Relaxed structures from a DFT study of a Si dangling bond (backed by three O) near the interface of SiO2 on Si(001) (model 3)

They can include metastable forms and reference structures, such as a clean host or a free molecule. Learned potentials proposed many of the starting structures, and made any amorphous part.

A reaction's end (H7O70Si133, net moment 1 μB), relaxed in HSE06:
210
Lattice="10.8886 0 0 0 10.8886 0 0.5359 0.1607 30.0152" pbc="T T T"
O 2.818 8.184 0.154
O 8.318 2.698 0.284
Si 1.68 7.084 0.649
Si 4.405 4.083 0.652
Si 3.935 9.294 0.678
Si 1.307 1.3 0.782
Si 7.258 1.566 0.847
Si 7.467 7.371 0.832
Si 9.151 9.082 0.802
Si 9.418 3.764 0.907
Si 2.837 5.396 1.871
Si 2.831 0.012 2.007
Si 8.324 5.51 2.023
Si 0.098 8.185 1.998
Si 5.582 8.203 1.98
Si 5.667 2.761 2.091
Si 8.307 10.828 2.132
Si 0.039 2.605 2.221
Si 1.499 4.075 3.343
Si 4.225 6.754 3.289
Si 4.221 1.375 3.359
Si 6.972 4.162 3.434
Si 9.72 6.782 3.413
Si 1.455 9.547 3.376
Si 6.843 9.559 3.441
Si 9.625 1.252 3.558
Si 2.854 8.138 4.642
Si 2.856 2.73 4.703
Si 0.172 5.419 4.746
Si 5.552 5.466 4.743
Si 8.282 8.161 4.691
Si 5.53 0.035 4.778
Si 8.282 2.732 4.764
Si 0.145 10.831 4.831
Si 1.502 1.369 6.096
Si 6.912 1.39 6.116
Si 4.203 4.088 6.084
Si 9.678 4.065 6.097
Si 1.523 6.805 6.071
Si 6.933 6.823 6.086
Si 4.17 9.507 6.064
Si 9.624 9.483 6.116
Si 5.557 2.744 7.447
Si 2.859 5.45 7.442
Si 8.298 5.434 7.413
Si 11.016 8.134 7.423
Si 5.556 8.182 7.426
Si 2.837 10.875 7.43
Si 8.281 10.893 7.439
Si 0.133 2.708 7.454
Si 4.194 1.368 8.769
Si 9.644 1.356 8.814
Si 1.498 4.076 8.792
Si 6.941 4.091 8.794
Si 4.214 6.817 8.808
Si 9.661 6.779 8.777
Si 1.464 9.517 8.782
Si 6.905 9.547 8.794
Si 2.863 2.722 10.144
Si 11.018 5.421 10.134
Si 5.59 5.451 10.149
Si 8.28 8.148 10.091
Si 2.831 8.182 10.15
Si 5.539 10.929 10.134
Si 8.28 2.727 10.168
Si 11.008 10.87 10.152
Si 1.506 1.35 11.488
Si 6.868 1.396 11.524
Si 4.236 4.084 11.506
Si 9.664 4.087 11.516
Si 1.49 6.772 11.492
Si 6.952 6.814 11.503
Si 9.613 9.492 11.463
Si 4.177 9.587 11.494
Si 11.047 2.707 12.823
Si 10.948 8.091 12.801
Si 5.566 8.221 12.778
Si 8.207 10.838 12.78
Si 2.901 5.449 12.855
Si 8.309 5.452 12.885
Si 2.838 10.923 12.917
Si 5.548 2.771 12.956
Si 9.592 1.314 14.035
Si 1.417 9.442 14.1
Si 1.55 4.055 14.183
Si 4.267 6.893 14.168
Si 6.867 9.524 14.22
Si 6.953 4.162 14.306
Si 9.644 6.795 14.292
Si 4.186 1.407 14.351
Si 10.863 10.75 15.358
Si 8.359 2.675 15.484
Si 11.091 5.395 15.536
Si 2.803 8.175 15.486
Si 5.746 5.76 15.616
Si 8.23 8.185 15.606
Si 5.566 10.899 15.647
Si 3.024 2.975 15.717
O 1.027 0.846 16.138
Si 10.089 3.659 16.719
Si 4.197 4.629 16.822
Si 1.776 6.558 16.845
Si 7.252 1.154 16.885
Si 3.99 9.623 16.865
Si 9.369 9.751 16.854
Si 0.795 2.03 17.21
O 2.311 2.615 17.208
Si 6.884 7.133 17.23
O 2.998 5.61 17.391
O 8.329 10.909 17.401
H 3.086 10.553 17.595
O 4.997 4.009 18.103
H 9.687 4.05 18.083
O 6.737 2.001 18.19
O 1.05 7.197 18.16
O 9.972 8.992 18.185
Si 5.358 8.537 18.375
O 11.169 1.322 18.573
Si 6.29 3.409 18.84
O 7.535 4.456 18.885
O 9.538 6.445 18.937
Si 10.598 7.678 18.899
Si 7.962 6.022 19.089
O 5.953 9.828 19.234
O 4.781 7.528 19.559
Si 10.889 1.286 20.146
O 5.816 3.135 20.351
O 11.036 8.139 20.395
O 9.304 1.223 20.53
O 4.626 0.808 20.747
O 7.695 6.311 20.689
Si 5.62 10.426 20.7
O 0.659 10.799 20.718
O 0.64 2.621 20.763
O 3.237 2.995 21.038
Si 4.7 2.359 21.205
Si 4.584 7.693 21.156
Si 10.888 9.45 21.318
O 7.001 10.929 21.35
O 1.567 4.99 21.481
O 3.064 7.274 21.525
Si 8.562 0.251 21.598
Si 1.773 3.368 21.615
O 4.903 9.237 21.552
O 9.304 9.704 21.556
O 5.562 6.754 22.038
Si 7.045 6.128 22.154
Si 2.328 6.11 22.359
O 6.974 4.578 22.645
O 5.217 2.524 22.739
O 0.71 9.197 22.746
O 8.729 0.873 23.075
O 1.559 2.846 23.13
O 3.457 5.277 23.165
O 7.856 6.944 23.311
O 1.352 6.771 23.472
Si 6.205 3.494 23.575
H 1.972 3.319 23.854
Si 0.665 8.145 23.948
O 7.216 2.551 24.413
O 10.063 7.849 24.436
Si 8.091 1.196 24.506
O 5.327 4.315 24.664
Si 3.941 5.12 24.678
Si 8.611 7.22 24.709
O 7.16 10.822 24.994
O 1.471 8.818 25.194
O 4.137 6.59 25.324
O 2.752 4.269 25.39
O 9.336 1.433 25.508
O 8.77 5.829 25.526
O 7.829 8.316 25.632
O 5.338 8.96 25.877
H 4.099 10.351 25.936
Si 6.886 9.572 25.989
O 3.178 10.671 26.094
O 0.803 2.639 26.184
H 3.168 0.665 26.536
Si 4.566 7.62 26.481
Si 10.171 2.218 26.639
Si 2.106 9.329 26.55
Si 2.067 3.529 26.653
O 9.391 3.601 26.95
Si 9.027 5.183 26.993
O 3.194 8.279 27.085
O 3.203 2.5 27.235
O 5.351 4.109 27.412
O 5.443 6.798 27.548
O 6.987 10.157 27.492
O 1.105 10.016 27.55
O 5.391 1.374 27.741
O 1.688 4.651 27.724
O 10.281 5.98 27.661
O 7.653 5.353 27.819
O 10.335 1.167 27.861
Si 4.629 2.78 28.015
Si 6.076 5.398 28.124
Si 6.186 0.196 28.57
Si 0.613 5.477 28.625
Si 11.006 10.792 28.632
O 9.954 9.729 29.218
O 1.422 6.69 29.306
O 5.105 10.155 29.323
H 7.713 7.276 29.414
O 7.209 0.942 29.536
O 4.417 3.102 29.57
O 10.864 4.454 29.666
O 5.795 5.301 29.707
H 2.393 2.413 29.827
O 1.003 0.39 29.859

A reaction's end (H7O70Si133, net moment 1 μB), relaxed in HSE06:
210
Lattice="10.8886 0 0 0 10.8886 0 0.5359 0.1607 30.0152" pbc="T T T"
O 2.818 8.177 0.178
O 8.315 2.696 0.275
Si 4.397 4.109 0.637
Si 1.664 7.086 0.626
Si 3.936 9.298 0.649
Si 1.281 1.26 0.729
Si 7.246 1.551 0.789
Si 7.457 7.366 0.803
Si 9.141 9.091 0.77
Si 9.43 3.763 0.858
Si 2.829 5.407 1.87
Si 2.823 0.013 1.987
Si 8.323 5.506 1.995
Si 0.092 8.192 1.983
Si 5.579 8.198 1.967
Si 5.664 2.758 2.059
Si 8.297 10.835 2.115
Si 0.048 2.603 2.187
Si 4.221 1.374 3.337
Si 1.492 4.076 3.331
Si 4.223 6.755 3.283
Si 6.972 4.15 3.408
Si 9.715 6.78 3.393
Si 1.452 9.552 3.363
Si 6.84 9.558 3.425
Si 9.63 1.257 3.531
Si 2.851 8.143 4.649
Si 2.855 2.729 4.701
Si 0.166 5.423 4.745
Si 5.557 5.459 4.735
Si 8.279 8.159 4.699
Si 5.528 0.035 4.773
Si 8.288 2.729 4.764
Si 0.142 10.837 4.826
Si 1.5 1.368 6.097
Si 6.912 1.386 6.115
Si 4.206 4.086 6.083
Si 9.678 4.068 6.1
Si 1.519 6.805 6.074
Si 6.929 6.816 6.088
Si 4.171 9.511 6.069
Si 9.627 9.487 6.117
Si 8.297 5.435 7.429
Si 11.016 8.137 7.437
Si 5.556 8.179 7.437
Si 2.836 10.878 7.443
Si 0.135 2.709 7.465
Si 5.56 2.742 7.457
Si 2.86 5.45 7.451
Si 8.282 10.892 7.453
Si 4.196 1.368 8.782
Si 9.647 1.355 8.826
Si 1.5 4.075 8.804
Si 6.941 4.09 8.808
Si 4.216 6.815 8.821
Si 9.664 6.779 8.791
Si 1.467 9.518 8.797
Si 6.906 9.544 8.806
Si 8.283 8.148 10.111
Si 5.541 10.927 10.149
Si 2.866 2.722 10.162
Si 8.283 2.726 10.185
Si 11.021 5.42 10.151
Si 5.592 5.451 10.167
Si 2.834 8.18 10.167
Si 11.011 10.871 10.17
Si 1.51 1.349 11.506
Si 6.87 1.394 11.538
Si 4.24 4.084 11.524
Si 9.668 4.086 11.533
Si 1.494 6.769 11.509
Si 6.956 6.812 11.522
Si 9.617 9.491 11.481
Si 4.181 9.585 11.511
Si 11.051 2.706 12.842
Si 10.953 8.087 12.818
Si 5.571 8.22 12.798
Si 8.207 10.836 12.796
Si 2.904 5.448 12.876
Si 8.314 5.451 12.904
Si 2.844 10.922 12.934
Si 5.555 2.771 12.973
Si 9.592 1.312 14.048
Si 1.424 9.436 14.115
Si 1.554 4.053 14.203
Si 4.274 6.89 14.187
Si 6.875 9.522 14.239
Si 6.959 4.161 14.325
Si 9.652 6.792 14.311
Si 4.193 1.407 14.366
Si 10.872 10.751 15.367
Si 8.369 2.675 15.503
Si 2.811 8.174 15.502
Si 11.096 5.391 15.558
Si 5.758 5.762 15.634
Si 8.243 8.186 15.623
Si 3.031 2.973 15.734
Si 5.573 10.9 15.66
O 1.044 0.871 16.102
Si 10.101 3.651 16.745
Si 4.206 4.628 16.838
Si 7.258 1.155 16.903
Si 1.781 6.559 16.864
Si 4 9.624 16.876
Si 9.385 9.754 16.874
Si 0.808 2.014 17.222
O 2.323 2.607 17.22
Si 6.904 7.128 17.246
O 3.003 5.607 17.395
O 8.337 10.91 17.403
H 3.089 10.556 17.593
O 5.01 4.007 18.106
H 9.691 4.045 18.104
O 6.746 2.006 18.198
O 1.055 7.203 18.168
O 9.981 8.989 18.193
Si 5.377 8.538 18.378
O 11.179 1.254 18.55
Si 6.299 3.411 18.861
O 7.545 4.458 18.885
O 9.548 6.445 18.94
Si 10.608 7.681 18.924
Si 7.978 6.018 19.122
O 5.985 9.825 19.218
O 4.794 7.519 19.535
Si 10.913 1.258 20.137
O 5.821 3.142 20.362
O 11.044 8.142 20.409
O 9.329 1.201 20.514
O 4.671 0.803 20.716
O 0.665 2.621 20.684
O 7.719 6.298 20.714
Si 5.654 10.415 20.695
O 0.69 10.786 20.728
O 3.247 2.957 21.04
Si 4.589 7.681 21.14
Si 4.715 2.342 21.218
O 7.038 10.905 21.339
O 1.603 4.981 21.415
Si 10.926 9.443 21.361
O 3.07 7.262 21.484
O 4.927 9.221 21.521
Si 8.592 0.251 21.613
Si 1.776 3.36 21.581
O 9.344 9.71 21.6
O 5.557 6.725 22.002
Si 7.038 6.114 22.178
Si 2.351 6.087 22.327
O 5.235 2.505 22.742
O 6.974 4.562 22.651
O 0.764 9.169 22.763
H 3.024 0.244 23.125
O 8.742 0.925 23.063
O 1.486 2.857 23.082
O 3.484 5.252 23.125
O 7.793 6.945 23.348
O 1.379 6.728 23.436
Si 6.205 3.483 23.593
H 1.949 3.247 23.826
Si 0.698 8.095 23.959
O 10.072 7.747 24.322
O 7.216 2.549 24.434
Si 8.09 1.191 24.505
O 5.319 4.309 24.668
Si 3.922 5.104 24.659
Si 8.622 7.214 24.712
O 7.184 10.797 24.944
O 2.731 4.217 25.325
O 4.068 6.547 25.346
O 1.423 8.691 25.252
O 9.32 1.429 25.526
O 8.746 5.812 25.532
O 7.968 8.363 25.657
O 5.458 8.791 25.743
Si 6.887 9.54 25.931
O 2.906 10.753 25.873
O 0.762 2.677 26.181
H 3.035 0.644 26.417
Si 4.545 7.641 26.438
Si 2.16 9.451 26.463
Si 10.157 2.215 26.649
Si 2.038 3.556 26.621
O 9.36 3.591 26.994
Si 8.984 5.173 26.998
O 3.244 8.379 27.056
O 3.145 2.58 27.3
O 5.318 4.127 27.431
O 6.924 10.164 27.435
O 1.654 4.735 27.641
O 5.389 6.808 27.555
O 1.088 9.903 27.592
O 10.209 5.995 27.701
O 5.366 1.423 27.779
O 7.615 5.359 27.832
O 10.359 1.154 27.866
Si 4.58 2.809 28.025
Si 6.034 5.429 28.11
Si 6.158 0.204 28.513
Si 0.589 5.498 28.584
Si 11.016 10.737 28.586
O 9.905 9.728 29.208
O 1.387 6.694 29.318
O 5.109 10.169 29.331
H 7.71 7.283 29.386
O 7.216 0.907 29.502
O 4.378 3.13 29.597
O 10.901 4.437 29.643
O 5.78 5.332 29.715
H 2.364 2.349 29.754
O 0.945 0.327 29.891
